First-principles data

Compound, System, Method, Remark, Result
amorphous HfO2 with 6.7 OH/nm², "reaction O-H* + ZrCp(NMe2)3 → O-Zr(C5H5)(NMe2)2* + HNMe2 (ZrCp(NMe2)3 = (cyclopentadienyl)tris(dimethylamido)zirconium), surface cell area 1.19 nm²", ωB97M-V//r2SCAN+rVV10, not checked against measurements; one patch of a glass that a learned potential made, "adsorbed-product state energy with respect to the isolated reactants -1.61 eV; overall reaction energy, separated reactants to separated products -1.19 eV; ΔE_rxn (separated reactants → separated products, surface annealed) -1.28 eV; desorption energy of the gaseous by-product 0.42 eV"
a-InGaO (In:Ga = 1:2), "O atom (bonded to 3 Ga; 2.78 Å from the defect) at an O vacancy holding one H (charge +1; as H on metal; the missing O was bonded to 2 In and 2 Ga; nearest metals Ga at 1.8 Å, Ga at 2.2 Å, In at 2.3 Å, In at 2.7 Å and Ga at 3.5 Å)", r2SCAN meta-GGA, "such values missed their lab check; a learned potential made the glass; includes a lasting rearrangement of the glass; the sign means little, as η is near 1", ¹⁷O NMR quadrupolar coupling parameter C_Q 5.42 MHz; electric field gradient asymmetry parameter 0.98
reaction Ru(dmbd)(CO)3(g) + 6 HCOOH(g) → Ru(s) + 15 CO(g) + 11 H2(g), "dmbd: 2,3-dimethylbutadiene", ωB97M-V with measured sublimation enthalpies, this method missed its lab check, 298 K reaction enthalpy 11.33 eV
a-InGaZnO4 cooled at a rate of 270 × 10¹² K/s, "Zn atom (bonded to 4 O; 3.07 Å from the defect) at interstitial H (charge +1; as a hydroxyl; nearest metals Zn at 2.3 Å, In at 2.5 Å, Zn at 2.8 Å, In at 2.9 Å and Zn at 3.1 Å)", r2SCAN meta-GGA, such values missed their lab check; a learned potential made the glass, C_Q(⁶⁷Zn) -20.6 MHz; electric field gradient asymmetry parameter 0.60
C2H4 on amorphous Al2O3 with 7.2 OH/nm², "molecular adsorption, coverage 0.90 nm⁻²", rev-vdW-DF2//r2SCAN+rVV10, "not checked against measurements; one small patch, and a learned potential made the glass; the surface is metastable, as it has a lower form", adsorption energy (negative if bound) -0.38 eV
Cl on O's site in amorphous Ga-Zn oxide (Ga:Zn = 1:5), mean over sites, HSE06 hybrid DFT, a learned potential made the glass; not checked against measurements, "reaction energy for filling the oxygen vacancy with ½Cl2 (charge state 0 → +1, Fermi level at the CBM, negative if favorable) -1.47 eV; reaction energy for filling the oxygen vacancy with ½Cl2 (charge state +2 → +1, Fermi level at the CBM, negative if favorable) -2.44 eV"
amorphous In-Ga-Zn oxide (In:Ga:Zn = 1:4:1), "O atom (bonded to 3 Ga; 2.77 Å from the defect) at an O vacancy holding one H (charge +1; as H on metal; the missing O was bonded to 1 In and 2 Ga; nearest metals Ga at 1.9 Å, In at 2.5 Å, Ga at 2.9 Å, Ga at 2.9 Å and Ga at 3.3 Å)", LAK on r2SCAN geometries, such values missed their lab check; a learned potential made the glass, ¹⁷O NMR quadrupolar coupling parameter C_Q 5.13 MHz
gas-phase dissociation NHEt⁺ (rearranged) → CH2=NH + CH3⁺, parent molecule: ethylaminyl radical, ωB97M-V//ωB97X-D3(BJ), not checked against measurements, dissociation energy at 0 K 5.35 eV
gas-phase reaction Sb(NMe2)3 → Sb(NMe2)2 + NMe2, -, CCSD(T)//PBE0-D3(BJ), not checked against measurements, BDE at 298 K 237.7 kJ mol⁻¹
B4 zinc oxide, "V(Zn), most stable configuration of each charge state", HSE06 hybrid DFT, not checked against measurements, "(0/1-) thermodynamic transition level above the valence band edge 0.78 eV; pressure dependence of the (0/-1) level above EV, d(ET − EV)/dP -12 meV/GPa; ∂(E_CBM − ε(0/-1))/∂P 28 meV/GPa"
gas-phase dissociative ionization e⁻ + Ta(NtBu)(OH)2 → Ta(NtBu)(OH) + OH⁺ + 2 e⁻, -, B2GP-PLYP-D3(BJ)//ωB97X-D3(BJ), not checked against measurements, thermodynamic threshold (T = 0 K) 18.47 eV
clean tungsten (110) surface, "ordered monolayer of the thiol C12H26S (R-SH → RS* + ½ H2, R = dodecyl)", rev-vdW-DF2, "not checked against measurements; a small difference, which magnifies errors", "ΔE per added molecule (3.54 → 4.04 molecules/nm², ΔE < 0 favorable) -3.2 eV; ΔE per added molecule (4.04 → 4.72 molecules/nm², ΔE < 0 favorable) -3.4 eV"